Sn on In's site near the interface of amorphous HfO2 on amorphous In2O3 (3.0 Å into the amorphous In2O3 from interface 1) was studied in HSE06 hybrid DFT (remark: one site in one model; the glass itself may hold the carrier; includes a wider rearrangement of the stack; this method missed its lab check), where its Et − Ev (+3/+1), a-In2O3 equals 1.19 eV.